Calculated properties

| compound | space group | case | theory | remark | result |
|---|---|---|---|---|---|
| intermetallic TiMo | Cmmm, orthorhombic | (010) surface, 13.9 Å thick layer | SevenNet-l3i5 (machine-learned potential) | - | surface formation energy 1.85 J m-2 |
| magnesium tin oxide (MgSnO₂) | Pm, monoclinic | aluminum incorporated on the magnesium sublattice (Al_Mg) (site 2 of 3), sublattice concentration 1/6 | r²SCAN+D3(BJ) | doubtful | total spin magnetic moment of the cell 0.500 μ_B; maximum atom-resolved spin moment 0.037 μ_B |
| intermetallic ThAl₃ | P6₃/mmc, hexagonal | - | r²SCAN | - | near-Fermi-level density of states (DOS, window half-width ≈ 0.4 eV) 0.454 states/eV per atom |
| cobalt lithium oxide (CoLiO₄) | Cmmm, orthorhombic | - | GGA-PBEsol | - | near-Fermi-level density of states (DOS, window half-width ≈ 0.4 eV) 0.983 states/eV per atom; spin polarization near the Fermi level 14.84 %; maximum atom-resolved spin moment 0.293 μ_B |
| FeB-type HfSi | Pnma | (100) surface, 6.8 Å film | SevenNet-0 (machine-learned potential) | - | surface formation energy 2.33 J m-2 |
| ordered InGa₀.₅Al₀.₅O₃ | P-6m2, hexagonal | neutral gallium antisite on the indium site (Ga_In), 30-atom supercell, elemental reference states | RPBE | doubtful: it includes the strain energy of another functional's geometry | energy of formation -1.00 eV |
| intermetallic MnFe₃ | Cmmm, orthorhombic | (010) surface, 4.0 Å thick layer | GGA-PBE | doubtful | mean nearest-neighbour (NN) spacing 2.378 Å; separation of the film's two opposite outermost atomic planes 2.028 Å; shortest interatomic distance 2.198 Å |
| Ge₉Si₅ | Cm, monoclinic | indium incorporated on the silicon sublattice (In_Si) (site 2 of 5), sublattice concentration 1/15 | PET-OMAD-S (machine-learned potential) | - | substitution energy 0.62 eV |